compound, space group, method, result
LaScW2C3, Cm, r2SCAN, density of states at the Fermi level with spin-orbit coupling 0.22 per eV per atom; cohesive energy including spin-orbit coupling 6.83 eV/atom
Y2BiO5, P21/c, r2SCAN, density of states at the Fermi level with spin-orbit coupling 0.06 per eV per atom
Ce3Pt3In2Sn, Amm2, r2SCAN, density of states at the Fermi level with spin-orbit coupling 1.37 per eV per atom
Ta4Co2C, Fd-3m, r2SCAN, density of states at the Fermi level with spin-orbit coupling 0.60 per eV per atom; cohesive energy including spin-orbit coupling 7.11 eV/atom
La2Rh4GeSb3, P-4m2, r2SCAN, density of states at the Fermi level with spin-orbit coupling 0.52 per eV per atom
Y2Co2SnGeC, Cm, r2SCAN, density of states at the Fermi level with spin-orbit coupling 0.46 per eV per atom
RbRa2IrO6, P21/c, r2SCAN, density of states at the Fermi level with spin-orbit coupling 0.32 per eV per atom
Pd5BiAs, P4/mmm, r2SCAN, density of states at the Fermi level with spin-orbit coupling 0.58 per eV per atom
PdAu14Ga, Amm2, r2SCAN, density of states at the Fermi level with spin-orbit coupling 0.31 per eV per atom
Ca2PtZn4Ga3, P-4m2, r2SCAN, density of states at the Fermi level with spin-orbit coupling 0.42 per eV per atom
BaAgAuIn, R3m, r2SCAN, density of states at the Fermi level with spin-orbit coupling 0.52 per eV per atom
Ru3PtAl4, R-3m, r2SCAN, density of states at the Fermi level with spin-orbit coupling 0.28 per eV per atom; cohesive energy including spin-orbit coupling 5.63 eV/atom
Rb3Sr3IrO8, R-3m, r2SCAN, density of states at the Fermi level with spin-orbit coupling 0.41 per eV per atom
V3W3Mo, P-1, r2SCAN, density of states at the Fermi level with spin-orbit coupling 0.62 per eV per atom
LaNiAu, C2/m, r2SCAN, density of states at the Fermi level with spin-orbit coupling 0.65 per eV per atom
Sr2Mg4Pt3, P-62m, r2SCAN, density of states at the Fermi level with spin-orbit coupling 0.34 per eV per atom
CeThPt6, P4/mmm, r2SCAN, density of states at the Fermi level with spin-orbit coupling 0.63 per eV per atom
Co2Pt2O7, Fd-3m, r2SCAN+U, density of states at the Fermi level with spin-orbit coupling 0.37 per eV per atom
La5Pd5Pt2, C2/m, r2SCAN, density of states at the Fermi level with spin-orbit coupling 0.63 per eV per atom
Ti3Co2Au, P4/mmm, r2SCAN, density of states at the Fermi level with spin-orbit coupling 0.74 per eV per atom
ScTaFe2, Fm-3m, r2SCAN, density of states at the Fermi level with spin-orbit coupling 0.37 per eV per atom; cohesive energy including spin-orbit coupling 5.18 eV/atom
MnTaTe2, Cmce, r2SCAN+rVV10, density of states at the Fermi level with spin-orbit coupling 0.30 per eV per atom
CrFeIr2, P4/mmm, r2SCAN, density of states at the Fermi level with spin-orbit coupling 0.50 per eV per atom; cohesive energy including spin-orbit coupling 5.46 eV/atom
Ta2CrMn3, R-3m, r2SCAN, density of states at the Fermi level with spin-orbit coupling 0.72 per eV per atom; cohesive energy including spin-orbit coupling 4.76 eV/atom